Simulation summary

| compound | space group | system | method | remark | result |
|---|---|---|---|---|---|
| clean m-HfO2(-111) | - | surface O atom (bonded to 3 Hf, and to Ti of the adsorbate; 1.1 Å below the adsorbate-free surface's top heavy atom) beside the adsorbed product of the step Ti(OiPr)4 → Ti(OiPr)3* + OiPr*, coverage 0.76 per nm² | PBEsol ΔSCF on r2SCAN+rVV10 geometries | its lab check passed, but had no case like this; the product may have lower forms | core-level O 1s binding energy (from the vacuum level of the adsorbate-free surface, calibrated to one measured line) 535.64 eV; core-level O 1s binding-energy shift (relative to the substrate's own line) -0.01 eV |
| Be-doped InAlP2 (P-4m2, 6.25% of In sites substituted, 6.8×10²⁰ cm⁻³) | - | ordered alloy, periodic array of neutral dopants, at the undoped r2SCAN lattice, no spin-orbit coupling | TASK on r2SCAN geometries | the same calculation in HSE06 missed its lab check; the band edge that is followed isn't the host's outermost in this method | computed change in the band gap on doping (between the host-like band edges) 0.013 eV |
| protolytic elimination of HI from TaI5 + CH3CH2OH to form Ta(CH3CH2O)I4 in the gas phase | - | - | ωB97X-D3(BJ) | - | Ta-O distance (new bond in the first product) 1.83 Å; Ta-O Mayer bond order (new bond in the first product) 1.29; Hirshfeld charge on the Ta in the first product 0.44 e; H-I distance (new bond in the second product) 1.61 Å; H-I Mayer bond order (new bond in the second product) 0.99 |
| HfZrO4 | Pc | Al on Zr's site next to La on Hf's site, polar orthorhombic phase, Hf and Zr in alternate (001) planes, charge -1, spin 1/2, about C1 symmetry, nucleus: La with 8 O at 2.32 to 2.77 Å, part of the defect, 2.49 Å from the atom with the most spin | DD-PBE0 on HSE06 geometries | this charge is never the stable one | net spin on the atom (in its Voronoi cell) 0.013 electrons |
| 4H-carborundum | P6_3mc, hexagonal | complex formed by a vacant Si site and a substitutional Sc impurity at the Si site (VSi–ScSi), on the quasi-cubic site of Si and the quasi-cubic site of Si, net spin 1 μB at charge 0 and 2 μB at charge -1 | DFT-r2SCAN | the same atoms are lower as another defect; the spin is unsure; may be a broken-symmetry spin state; such energies were too low in their lab check | vertical emission energy if radiative (electron capture at charge 0) 1.45 eV; vertical photoionization energy (electron release from charge -1) 2.21 eV; vertical emission energy if radiative (hole capture at charge -1) 0.40 eV; vertical photoionization energy (hole release from charge 0) 1.16 eV |
| clean Si0.5Ge0.5(100)-p(2×2) with buckled dimers | - | surface Ge atom (bonded to Si and 2 Ge, and to Mo of the adsorbate; 0.5 Å below the adsorbate-free surface's top heavy atom) beside reacted Mo(CO)6 (split into C5MoO5 (on Ge and Si) and CO (on Si)), coverage 0.82 per nm² | PBEsol ΔSCF on r2SCAN+rVV10 geometries | its lab check passed, but had no case like this; one random arrangement of the alloy; a 3p hole stands in for the 3d one; other products may be lower | core-level Ge 3d5/2 binding energy (from the vacuum level of the adsorbate-free surface, calibrated to one measured line) 33.97 eV; core-level Ge 3d5/2 binding-energy shift (relative to the substrate's own line) 0.05 eV |
| ZB indium monophosphide | - | complex formed by a vacant In site and a substitutional S impurity at the P site (VIn–SP), charge -2, atom: P with 3 In at 2.52 to 2.53 Å, 2.2 Å from the defect | PBEsol ΔSCF on r2SCAN geometries | such values missed their lab check, which had only other elements; one k-point can split like atoms by about 0.3 eV | core-level P 2p binding-energy shift (relative to the perfect crystal) -0.93 eV |
| columbium (Nb) | Im-3m, cubic | Na diffusing by the vacancy mechanism, on Nb's site, paired with a vacancy of Nb | RPBE on r2SCAN geometries | not checked against measurements | migration barrier (in all three dimensions) 0.71 eV; top of the highest hop in which the guest moves (above the lowest guest-vacancy pair) 0.10 eV; solute-vacancy binding energy (positive if they attract) 0.56 eV |